Simulation summary

| formula | space group | system | method | remark | result |
|---|---|---|---|---|---|
| amorphous In-Zn-O with In:Zn = 1:3 | - | O atom (bonded to 1 In and 3 Zn; 3.59 Å from the defect) at interstitial H (charge -1; as H on metal; nearest metals Zn at 1.7 Å, Zn at 1.7 Å, Zn at 2.6 Å, In at 3.0 Å and Zn at 3.1 Å) | r2SCAN | such values missed their lab check; a learned potential made the glass; usually not the lowest form at this charge; includes a lasting rearrangement of the glass | ¹⁷O quadrupole coupling C_Q (eQV_zz/h) -3.05 MHz; asymmetry parameter of the nuclear quadrupole interaction 0.25 |
| amorphous oxide with a metal composition of In:Ga:Zn = 1:3:6 | - | O atom (bonded to 1 In, 1 Ga and 2 Zn at 1.93 to 2.13 Å), pristine, quenched model 3 | r2SCAN with semicore states | such values missed their lab check; a learned potential made the glass | ¹⁷O quadrupole coupling C_Q (eQV_zz/h) 2.46 MHz |
| nickel silicide NiSi | Pnma, orthorhombic | tungsten-for-silicon substitution (WSi) | r2SCAN | not checked against measurements | relative formation energy of W (most stable site = 0) under extreme Ni-rich conditions, at which a native defect forms at no energy cost 0.00 eV; relative formation energy of W (most stable site = 0) under extreme Si-rich conditions, at which a native defect forms at no energy cost 4.19 eV; formation energy relative to the most stable W site, at the midpoint of the chemical potential range 2.09 eV |
| amorphous Si3N4 bearing 4.3 fluorine atoms and 4.3 NH groups per square nanometer | - | aniline adsorbed, 1.16 nm² surface unit cell | transition-state theory on rev-vdW-DF2//r2SCAN+rVV10 | not checked against measurements; one patch of a glass that a learned potential made; the slab has a lower form | Arrhenius activation energy for molecular desorption (250 °C) 0.71 eV; lg(k_des/s⁻¹), molecular desorption, T = 150 °C 9.9; lg(k_des/s⁻¹), molecular desorption, T = 250 °C 11.6; lg(k_des/s⁻¹), molecular desorption, T = 350 °C 12.6 |
| hydroxylated bixbyite In2O3(111), with 3.4 bridging OH per nm² | - | surface O atom (bonded to 3 In, and to Hf of the adsorbate; 0.3 Å below the adsorbate-free surface's top heavy atom) beside the adsorbed product of the step O-H* + Hf(NMe2)4 → O-Hf(NMe2)3* + HNMe2, coverage 0.56 per nm² | HSE06 ΔSCF on r2SCAN+rVV10 geometries | its lab check passed, but had no case like this; the product may have lower forms | O 1s binding energy (referenced to the vacuum level of the adsorbate-free surface, calibrated to one measured line) 534.11 eV; XPS chemical shift of O 1s from the substrate component 0.28 eV |
| wurtzite AlN with 33.3% Lu on the cation sublattice | - | (0001) layer under equibiaxial strain of 0%, one Al32Lu16N48 special quasi-random cell, domain-wall-free polarity inversion through the h-BN-like layered structure | r2SCAN+rVV10 | not checked against measurements | ferroelectric switching barrier 317.4 meV per formula unit; relative energy of the reversed state (initial state = 0, dopants not redistributed) 1.9 meV per formula unit; Ps = ΔP/2 along the c axis 109.2 μC/cm2 |
| gas-phase dissociation MoCl3(NCMe)2 → MoCl3(NCMe) + MeCN | - | NCMe: acetonitrile | B2GP-PLYP-D3(BJ)//ωB97X-D3(BJ) | not checked against measurements | ΔE_diss(0 K) 1.14 eV |
| IrHF2⁻ + F dissociation channel of electron attachment to an isolated IrHF3 molecule | - | - | PBE0-D3(BJ)//ωB97X-D3(BJ) | not checked against measurements | reaction threshold energy from thermochemistry at 0 K 0.49 eV |
| gaseous SnH3(CF3)⁺ | - | doublet, cation of: trihydrido(trifluoromethyl)tin | ωB97X-D3(BJ) | - | Sn Hirshfeld charge 0.69 e; Hirshfeld atomic charge of each H 0.00 e; total Hirshfeld charge of the CF₃ fragment 0.32 e; integrated spin density on the Sn atom (Hirshfeld partitioning) 0.20; spin population (Hirshfeld) of each hydrogen atom 0.01; trifluoromethyl ligand spin population (Hirshfeld analysis) 0.76 |
| HfF4(100) | - | reaction Hf* + 4 F* + 2 PEt3(g) → Hf vacancy + HfF4(PEt3)2(g) at a top Hf atom (originally bonded to 6 F), 1.52 nm² cell | r2SCAN+rVV10 | not checked against measurements | net reaction energy per atom removed 1.69 eV |
| adatom on Cu(111) | - | reaction CuCl2* + PMe3(g) → CuCl2(PMe3)* at the added Cu atom (originally bonded to 3 Cu), surface unit cell of 1.37 nm² | r2SCAN+rVV10 | not checked against measurements; a ligand lies nearer to the terrace than to the adatom; a state may be metastable | ligand-uptake reaction energy -1.76 eV |
| clean (110) facet of W | - | pentakis(dimethylamido)tantalum adsorbed on a full inhibitor layer of butanethiol (bound by BuSH → C4H9* + S* + ½ H2; 2.7 per nm²), less one molecule per cell,, 1.48 nm² surface unit cell | transition-state theory on rev-vdW-DF2//r2SCAN+rVV10 | not checked against measurements; the inhibitors move aside, over an unknown barrier; with estimated vibrations | Arrhenius activation energy for molecular desorption (250 °C) 0.97 eV; lg(k_des/s⁻¹), molecular desorption, T = 150 °C 8.0; lg(k_des/s⁻¹), molecular desorption, T = 250 °C 10.3; lg(k_des/s⁻¹), molecular desorption, T = 350 °C 11.7 |
| reaction VCl4(g) → VCl3(g) + Cl(g) | - | - | CCSD(T)//ωB97X-D3(BJ) | not checked against measurements; some of this molecule's thresholds have a large triples correction | ΔE_diss(0 K) 3.19 eV |
| aqueous [MnF3(OH)]²⁻ | - | tetrahedral, sextet | ωB97M-V/SMD//B3LYP-D4 with no outer waters | - | Mn partial atomic charge (IAO) 1.42 e; mean IAO charge of the coordinated fluorine atoms -0.86 e; sum of IAO atomic charges over the OH ligand -0.83 e; IAO charge on the most positive H 0.363 e; Mn spin population 4.75 |
| amorphous oxide with a metal composition of In:Ga:Zn = 10:1:1 | - | Ga atom (bonded to 4 O; to 5 O without the defect; 2.37 Å from the defect) at an O vacancy holding one H (charge +1; as H on metal; the missing O was bonded to 2 In, 1 Ga and 1 Zn; nearest metals In at 2.1 Å, Zn at 2.2 Å, In at 2.2 Å, Ga at 2.4 Å and In at 3.6 Å) | r2SCAN | not checked against measurements; a learned potential made the glass; without the cell's charged background, about 0.2 eV higher per unit of positive charge; with the core hole its sign may differ | initial-state ΔBE(Ga 1s) vs. the Ga mean in the defect-free film 0.19 eV; initial-state ΔBE(Ga 1s) vs. the same atom without the defect 0.31 eV |
| gaseous W(CO)4(N2) | - | name: tetracarbonyl(dinitrogen)tungsten | binary-encounter-Bethe (BEB) theory on Hartree-Fock orbitals with an ωB97M-V threshold | not checked against measurements; its ionization threshold is unsure; Hartree-Fock's electronic state may differ from DFT's | total ionisation cross section σ_ion for 8 eV electrons 0.0533 Å²; total ionisation cross section σ_ion for 10 eV electrons 1.13 Å²; total ionisation cross section σ_ion for 12 eV electrons 2.22 Å²; total ionisation cross section σ_ion for 15 eV electrons 3.56 Å²; total ionisation cross section σ_ion for 20 eV electrons 6.13 Å²; total ionisation cross section σ_ion for 30 eV electrons 11.7 Å² |
| a Si dangling bond (backed by three N) near the interface of SiO2 on Si3N4 | - | 2.0 Å into the amorphous Si3N4 from interface 1 | HSE06 | one site in one model | net spin magnetic moment in charge state -1 0.00 μ_B; Si–N bond length, the shortest bond of the Si atom, in charge state -1 1.809 Å; IAO atomic charge of Si for the defect in charge state -1 0.58 e |
| CHC* → C2* + H* on the Al-terminated θ-CuAl2(001) surface | - | - | optB88-vdW//rev-vdW-DF2 | the same calculation in rev-vdW-DF2 missed its lab check; the surface itself rearranges | forward activation barrier from the adsorbed reactant 0.78 eV |
| gas-phase reaction Si(NMe2)4 → SiH(NMe2)3 + MeN=CH2 | - | - | PBE0-D3(BJ) | - | magnitude of the imaginary vibrational frequency at the first-order saddle point 572 cm-1; breaking C-H bond length in the transition state 1.458 Å; breaking Si-N bond length in the transition state 2.252 Å; interatomic distance between silicon and hydrogen in the transition state, for the bond that forms 1.653 Å |
| Al | Fm-3m, cubic | isolated 5.07 nm thick (111) slab, 22 monolayers, 300 K, transport along [1-21] | RPBE on rescaled r2SCAN geometries | not checked against measurements | ballistic conductance normalised to width 80.5 G₀/nm; ballistic Landauer conductance per cross-sectional area G/A 1.21 ×10¹⁵ S/m²; (G_bal/A)/(G_bal/A)_bulk 0.815; conductivity normalised by its bulk value at the same constant τ 0.678 |
| zirconium antimonide Zr5Sb4 | P63/mcm, hexagonal | geometry optimized at the r²SCAN level | PBEsol + Boltzmann transport with a constant mean free path | not checked against measurements | [ρ(B) − ρ(0)]/ρ(0) (orbital, B ⊥ J, mean of three axes, Bλ = 100 T nm) 4.4 %; [ρ(B) − ρ(0)]/ρ(0) (orbital, B ⊥ J, mean of three axes, Bλ = 1000 T nm) 69 %; three-axis-averaged longitudinal orbital magnetoresistance at Bλ = 100 T·nm 2.3 %; three-axis-averaged longitudinal orbital magnetoresistance at Bλ = 1000 T·nm 27 % |
| wurtzite-type CoO(0001) surface with a bridging OH coverage of 5.7 nm⁻² (model of the native oxide of Co) | - | reaction Mo(CO)6 → Mo(CO)5* + CO, lateral cell area 1.40 nm², under 10 Pa of gas | transition-state theory on rev-vdW-DF2//r2SCAN+rVV10 | this method missed its lab check on sticking probabilities; this method nearly closes the oxide's gap | base-10 logarithm of the per-site net rate in s⁻¹ at 150 °C, assuming no competing reactions -6.3; base-10 logarithm of the per-site net rate in s⁻¹ at 250 °C, assuming no competing reactions -5.3; base-10 logarithm of the per-site net rate in s⁻¹ at 350 °C, assuming no competing reactions -4.6; base-10 logarithm of the per-site net rate in s⁻¹ at 450 °C, assuming no competing reactions -4.0 |
| (0001) surface of AlN with 3/4 of the first-layer aluminum atoms bonded to NH2 and 1/4 to NH3 | - | etch step *Al + *NH2 + HF(g) → *Al-F + NH3(g) (HF turning NH2 into NH3), 1.00 nm² supercell | RPBE//r2SCAN+rVV10 | not checked against measurements; the polar slab has an unscreened field | net energy change from isolated reactants to isolated products -1.89 eV; net energy change from separated reactants to separated products at the best site located -1.95 eV; ΔE (separated reactants → adsorbed products) 0.40 eV |
| dissociative attachment process e + SiHI → H⁻ + SiI in the gas phase | - | - | CCSD(T)//ωB97X-D3(BJ) | not checked against measurements | reaction threshold energy from thermochemistry at 0 K 2.32 eV |